{"compound": "TaNbAu6Zn4", "space_group": "P4/mmm", "method": "OFR2", "density of states within about 0.4 eV of the Fermi energy [states/eV per atom]": 0.409}
{"compound": "Mo₃Se₆TaTe₂", "space_group": "Cm, no. 8", "system": "-2% uniaxial strain along [100]", "method": "r²SCAN+D3(BJ)", "density of states within about 0.4 eV of the Fermi energy [states/eV per atom]": 0.337, "energy relative to the unstrained structure [meV atom⁻¹]": 1.284, "uniaxial stress σ (positive in tension) [GPa]": -1.094}
{"compound": "Co₂Lu₂Mg₃Y₂", "space_group": "P2/m, no. 10", "method": "r²SCAN+rVV10", "density of states within about 0.4 eV of the Fermi energy [states/eV per atom]": 0.812}
{"compound": "NbPt4Se8Te2", "space_group": "P3m1", "system": "at 0.5 GPa", "method": "HSE06+D3(BJ)", "density of states within about 0.4 eV of the Fermi energy [states/eV per atom]": 0.265}
{"compound": "Ag₃Au₃CuIn₅", "space_group": "P3m1, no. 156", "method": "AM05", "density of states within about 0.4 eV of the Fermi energy [states/eV per atom]": 0.377}
{"compound": "Ga₂Y₃Zn", "space_group": "P4/mmm, no. 123", "method": "MS-B86bl", "density of states within about 0.4 eV of the Fermi energy [states/eV per atom]": 0.562}
{"compound": "Au₂Cr", "space_group": "I4/mmm, no. 139", "method": "DFT-PBEsol", "density of states within about 0.4 eV of the Fermi energy [states/eV per atom]": 0.686, "maximum local spin moment [Bohr magnetons]": 3.343, "K_MCA (> 0 for an easy axis) [MJ/m³]": 0.917, "orbital moment of the most magnetic element [Bohr magnetons]": -0.043}
{"compound": "Au₂SnU", "space_group": "R-3m, no. 166", "system": "+1.5% uniaxial strain along [1-100]", "method": "DFT-PBEsol", "density of states within about 0.4 eV of the Fermi energy [states/eV per atom]": 1.725, "maximum local spin moment [Bohr magnetons]": 2.033, "energy relative to the unstrained structure [meV atom⁻¹]": 0.839, "uniaxial stress σ (positive in tension) [GPa]": 0.752}
{"compound": "ordered ZrS₀.₅Se₁.₂₅Te₀.₂₅", "space_group": "P3m1, no. 156", "system": "-0.75% biaxial strain in the (0001) plane", "method": "MS-B86bl", "density of states within about 0.4 eV of the Fermi energy [states/eV per atom]": 0.197}
{"compound": "Co₅NiO₈", "space_group": "F-43m, no. 216", "method": "DFT-r2SCAN", "density of states within about 0.4 eV of the Fermi energy [states/eV per atom]": 0.586, "electron spin polarization in an energy window around EF [%]": -46.04, "maximum local spin moment [Bohr magnetons]": 2.989}
{"compound": "Al₃PtTi₂", "space_group": "P6₃/mmc, no. 194", "system": "+2% biaxial strain in the (0001) plane", "method": "MS-B86bl", "density of states within about 0.4 eV of the Fermi energy [states/eV per atom]": 0.589, "electron spin polarization in an energy window around EF [%]": -16.60, "maximum local spin moment [Bohr magnetons]": 0.928}
{"compound": "AlHfTi₃Zr₃", "space_group": "P3m1, no. 156", "method": "OFR2", "density of states within about 0.4 eV of the Fermi energy [states/eV per atom]": 1.042}
{"compound": "CoIrZr₂", "space_group": "R-3m, no. 166", "system": "on the lattice of Ti2IrCo", "method": "OFR2", "density of states within about 0.4 eV of the Fermi energy [states/eV per atom]": 0.613, "maximum local spin moment [Bohr magnetons]": 1.008}
{"compound": "O₅Os₂P", "space_group": "I4₁/amd, no. 141", "system": "-1% uniaxial strain along [001]", "method": "BLYP", "density of states within about 0.4 eV of the Fermi energy [states/eV per atom]": 0.122}
{"compound": "MnRh", "space_group": "Pm-3m, no. 221", "system": "spins 120° spiral", "method": "AM05", "density of states within about 0.4 eV of the Fermi energy [states/eV per atom]": 0.980, "maximum local spin moment [Bohr magnetons]": 3.429, "energy difference ΔE with respect to the FM-initialised solution [meV per Mn atom]": -5.809, "lab value": "MnRh (tetragonal CuAu (L1_0) type, P4/mmm): ordered moment = 2.3 μB (for Mn, 77 K, neutron diffraction)"}
{"compound": "Mo₃NbS₃Se₅", "space_group": "P3m1, no. 156", "system": "at 1 GPa", "method": "r²SCAN+D3(BJ)", "density of states within about 0.4 eV of the Fermi energy [states/eV per atom]": 0.215}
{"compound": "FeMo₂Pt₉", "space_group": "P4/mmm, no. 123", "system": "on the lattice of Cr2FePt9", "method": "BLYP", "remark": "doubtful", "density of states within about 0.4 eV of the Fermi energy [states/eV per atom]": 1.076, "electron spin polarization in an energy window around EF [%]": -34.83, "maximum local spin moment [Bohr magnetons]": 3.099}
{"compound": "LiMgPdSn", "space_group": "P-42m, no. 111", "method": "rev-vdW-DF2", "density of states within about 0.4 eV of the Fermi energy [states/eV per atom]": 0.279}
{"compound": "MnPd₆Rh", "space_group": "P4/mmm, no. 123", "method": "DFT-PBEsol", "remark": "doubtful", "density of states within about 0.4 eV of the Fermi energy [states/eV per atom]": 1.350, "maximum local spin moment [Bohr magnetons]": 3.694}
{"compound": "Ni3GeSi2", "space_group": "Pmm2", "system": "+6.75% shear strain between [001] and [100]", "method": "DFT-PBEsol", "density of states within about 0.4 eV of the Fermi energy [states/eV per atom]": 0.304, "energy relative to the unstrained structure [meV atom⁻¹]": 18.92, "shearing stress (τ) [GPa]": 7.441}
{"compound": "Co₃Ru₇W₂", "space_group": "Pm, no. 6", "method": "DFT-HSE06", "density of states within about 0.4 eV of the Fermi energy [states/eV per atom]": 0.543}
{"compound": "Nb10Mo", "space_group": "C2/m", "system": "at 2 GPa", "method": "DFT-HSE06", "density of states within about 0.4 eV of the Fermi energy [states/eV per atom]": 0.997}
{"compound": "Al₂As₃In₄N₃", "space_group": "P3m1, no. 156", "method": "WC", "density of states within about 0.4 eV of the Fermi energy [states/eV per atom]": 0.132}
{"compound": "Cu₂HgO₃", "space_group": "C2/m, no. 12", "method": "DFT-r2SCAN", "density of states within about 0.4 eV of the Fermi energy [states/eV per atom]": 0.427}
{"compound": "NiPd₂Sc", "space_group": "P4/mmm, no. 123", "system": "no spin", "method": "BEEF-vdW", "density of states within about 0.4 eV of the Fermi energy [states/eV per atom]": 0.913}
{"compound": "YSbS", "space_group": "P4/nmm", "method": "DFT-PBEsol", "density of states within about 0.4 eV of the Fermi energy [states/eV per atom]": 0.099, "VRH shear modulus G [GPa]": 46.47, "Young's modulus (Voigt–Reuss–Hill average) [GPa]": 116.9, "highest Γ-point phonon frequency of the simulation cell [cm^-1]": 282.0, "ν_VRH": 0.258, "aggregate compressional wave velocity VP [km s⁻¹]": 4.943}
{"compound": "PbPd", "space_group": "Pnma, no. 62", "method": "DFT (LDA)", "density of states within about 0.4 eV of the Fermi energy [states/eV per atom]": 0.371}
{"compound": "Bi₃Cd₂MnS₆", "space_group": "C2/m, no. 12", "system": "on the lattice of MnCo2Bi3S6", "method": "DFT-HSE06", "density of states within about 0.4 eV of the Fermi energy [states/eV per atom]": 0.207, "electron spin polarization in an energy window around EF [%]": 10.11, "maximum local spin moment [Bohr magnetons]": 3.242}
{"compound": "HfNbO₄", "space_group": "C2/m, no. 12", "method": "DFT-PBEsol", "density of states within about 0.4 eV of the Fermi energy [states/eV per atom]": 0.320}
{"compound": "CoF₂Hg", "space_group": "R-3m, no. 166", "system": "spins up-up-down-down", "method": "AM05", "density of states within about 0.4 eV of the Fermi energy [states/eV per atom]": 0.817, "maximum local spin moment [Bohr magnetons]": 2.442, "total energy relative to the calculation initialised with parallel magnetic moments [meV per Co atom]": 133.8}
{"compound": "As₅Cu₄Y₂", "space_group": "I4/mmm, no. 139", "system": "+1.6% uniaxial strain along [110]", "method": "MS-PBEl", "density of states within about 0.4 eV of the Fermi energy [states/eV per atom]": 0.297}
{"compound": "AgCu₃Pt₄Sb₈", "space_group": "P-3m1, no. 164", "system": "on the lattice of Pt4Cu3AgBi8", "method": "vdW-DF2", "density of states within about 0.4 eV of the Fermi energy [states/eV per atom]": 0.414}